Relaxed structures from a DFT study of Cl at the Σ5 (001) twist grain boundary in fcc Ir

They can include metastable forms and reference structures, such as a clean host or a free molecule. Learned potentials proposed many of the starting structures, and made any amorphous part.

A bicrystal and its third vector (ClIr139), relaxed in r2SCAN:
140
Lattice="6.0794 6.0794 -0.0044 -6.0794 6.0794 0.0004 -1.2336 -2.442 27.4683" pbc="T T T"
Ir 0 0.001 0.864
Ir 0 6.08 0.861
Ir -1.231 2.445 1.174
Ir 1.232 3.635 1.172
Ir -2.445 4.849 1.173
Ir 3.636 4.848 1.173
Ir -3.636 7.311 1.171
Ir 2.445 7.309 1.17
Ir -1.23 8.523 1.172
Ir 1.231 9.712 1.17
Ir 0.606 1.811 3.002
Ir -3.039 3.04 3.043
Ir 3.041 3.038 3.042
Ir -0.606 4.268 3.005
Ir -4.267 5.475 3.006
Ir 1.812 5.474 3.003
Ir -1.812 6.684 3.002
Ir 4.27 6.684 3.001
Ir 0.607 7.892 3.002
Ir -0.606 10.346 3.002
Ir 0.002 0 4.941
Ir -1.204 2.434 4.942
Ir 1.204 3.644 4.937
Ir -2.435 4.873 4.942
Ir 3.645 4.875 4.939
Ir 0.001 6.079 4.94
Ir -3.644 7.284 4.939
Ir 2.435 7.285 4.939
Ir -1.203 8.513 4.94
Ir 1.206 9.723 4.937
Ir 0.625 1.819 6.862
Ir -3.034 3.039 6.875
Ir 3.041 3.038 6.862
Ir -0.62 4.257 6.87
Ir -4.258 5.454 6.866
Ir 1.823 5.459 6.861
Ir -1.824 6.695 6.858
Ir 4.263 6.702 6.859
Ir 0.619 7.904 6.858
Ir -0.622 10.339 6.86
Ir 0.004 0.003 8.783
Ir -1.204 2.43 8.796
Ir 1.211 3.642 8.788
Ir -2.429 4.875 8.798
Ir 3.647 4.876 8.783
Ir 0.005 6.079 8.777
Ir -3.645 7.281 8.789
Ir 2.43 7.285 8.782
Ir -1.204 8.509 8.783
Ir 1.207 9.726 8.792
Ir -1.822 0.61 10.72
Ir 0.603 1.817 10.73
Ir -3.035 3.038 10.697
Ir 3.037 3.029 10.681
Ir -0.596 4.267 10.73
Ir -4.258 5.471 10.73
Ir 1.806 5.479 10.717
Ir -1.806 6.679 10.716
Ir 0.605 7.893 10.716
Ir -0.604 10.339 10.707
Ir 3.597 4.831 12.546
Ir -1.241 2.45 12.577
Ir -4.835 3.629 12.577
Ir 1.228 3.64 12.559
Ir -2.431 4.857 12.573
Ir 2.432 7.304 12.565
Ir -3.506 7.371 12.599
Ir -1.198 8.536 12.564
Ir -0.158 -0.095 12.707
Ir 0.017 6.077 12.876
Cl -4.736 6.673 14.32
Ir -3.05 3.041 14.609
Ir 3.058 3.107 14.655
Ir -5.52 4.198 14.934
Ir 0.592 4.237 14.916
Ir -1.789 5.46 14.905
Ir 4.256 5.482 14.919
Ir 1.79 6.664 14.91
Ir -0.633 7.855 14.927
Ir -0.655 1.82 14.962
Ir 2.41 4.833 16.749
Ir -2.472 7.272 16.73
Ir 1.203 8.493 16.749
Ir -1.268 9.706 16.744
Ir -0.033 -0.026 16.824
Ir -2.464 1.206 16.772
Ir 1.218 2.43 16.781
Ir -1.248 3.641 16.753
Ir -3.669 4.833 16.758
Ir -0.015 6.056 16.795
Ir -1.867 -0.629 18.699
Ir -0.624 1.818 18.684
Ir -3.068 3.016 18.688
Ir 3.011 3.013 18.681
Ir -5.495 4.231 18.683
Ir 0.576 4.242 18.701
Ir -1.868 5.459 18.677
Ir -4.265 6.664 18.667
Ir 1.806 6.671 18.702
Ir -0.632 7.896 18.683
Ir -0.024 -0.024 20.617
Ir -2.457 1.22 20.608
Ir -4.91 2.405 20.61
Ir 1.185 2.405 20.609
Ir -1.245 3.637 20.611
Ir -3.672 4.847 20.611
Ir 2.419 4.848 20.608
Ir -0.022 6.042 20.61
Ir -2.45 7.287 20.61
Ir -1.241 9.719 20.604
Ir -1.844 -0.612 22.539
Ir -0.638 1.797 22.532
Ir -3.078 3.026 22.532
Ir 3.003 3.026 22.527
Ir -5.485 4.234 22.533
Ir 0.593 4.232 22.536
Ir -1.847 5.466 22.533
Ir -4.281 6.671 22.535
Ir 1.799 6.668 22.537
Ir -0.636 7.874 22.532
Ir -1.246 3.629 24.438
Ir -1.244 9.709 24.434
Ir -0.014 -0.015 24.473
Ir -2.473 1.2 24.473
Ir -4.89 2.404 24.471
Ir 1.193 2.405 24.469
Ir -3.674 4.857 24.469
Ir 2.408 4.858 24.467
Ir -0.014 6.061 24.472
Ir -2.472 7.278 24.469
Ir -1.838 -0.64 26.303
Ir -0.647 1.821 26.3
Ir -3.05 3.033 26.304
Ir 3.028 3.035 26.303
Ir -5.513 4.226 26.301
Ir 0.564 4.227 26.298
Ir -1.839 5.442 26.3
Ir -0.645 7.902 26.297
Ir -4.283 6.671 26.605
Ir 1.797 6.67 26.609

A bicrystal and its third vector (ClIr69), relaxed in r2SCAN:
70
Lattice="6.0794 0 -0.0081 0 6.0794 -0.0027 -1.2595 -2.4452 27.5055" pbc="T T T"
Ir -0.001 0.001 0.865
Ir 2.442 1.232 1.172
Ir 4.845 2.445 1.172
Ir 1.23 3.636 1.172
Ir 3.634 4.85 1.172
Ir 4.267 0.605 3.003
Ir 0.605 1.812 3.003
Ir 3.039 3.041 3.042
Ir 5.471 4.267 3.002
Ir 1.81 5.476 3.003
Ir -0.001 0 4.942
Ir 2.432 1.207 4.94
Ir 4.874 2.435 4.942
Ir 1.202 3.644 4.938
Ir 3.641 4.875 4.94
Ir 4.256 0.618 6.855
Ir 0.617 1.825 6.86
Ir 3.042 3.04 6.874
Ir 5.457 4.26 6.866
Ir 1.821 5.457 6.862
Ir 0.005 0.004 8.78
Ir 2.426 1.205 8.787
Ir 4.872 2.427 8.789
Ir 1.209 3.645 8.797
Ir 3.647 4.878 8.791
Ir 1.813 -0.604 10.724
Ir 4.26 0.605 10.711
Ir 0.597 1.822 10.727
Ir 3.037 3.028 10.691
Ir 5.483 4.261 10.715
Ir 2.555 1.286 12.61
Ir 4.868 2.464 12.586
Ir 1.237 3.64 12.583
Ir 3.606 4.839 12.562
Ir -0.146 -0.087 12.707
Cl 1.33 0.589 14.345
Ir 3.017 3.121 14.68
Ir 4.248 -0.607 14.937
Ir 5.372 1.801 14.999
Ir 0.534 4.175 14.96
Ir 2.366 -1.258 16.8
Ir 3.552 1.191 16.787
Ir 1.159 2.424 16.824
Ir 4.765 3.633 16.782
Ir -0.081 -0.038 16.864
Ir 4.155 -0.636 18.722
Ir 1.758 0.582 18.714
Ir -0.679 1.81 18.718
Ir 2.959 2.998 18.722
Ir 0.531 4.241 18.733
Ir 2.368 -1.238 20.647
Ir -0.073 -0.041 20.648
Ir 3.572 1.213 20.642
Ir 1.12 2.397 20.641
Ir 4.786 3.632 20.647
Ir 0.541 -1.854 22.572
Ir 4.183 -0.618 22.57
Ir 1.747 0.582 22.573
Ir -0.689 1.789 22.569
Ir 2.951 3.02 22.567
Ir 2.355 -1.229 24.502
Ir -0.064 -0.023 24.509
Ir 3.555 1.191 24.504
Ir 1.14 2.396 24.503
Ir 4.783 3.623 24.477
Ir 0.515 -1.86 26.336
Ir 4.19 -0.645 26.336
Ir -0.698 1.815 26.335
Ir 2.975 3.027 26.337
Ir 1.745 0.585 26.647
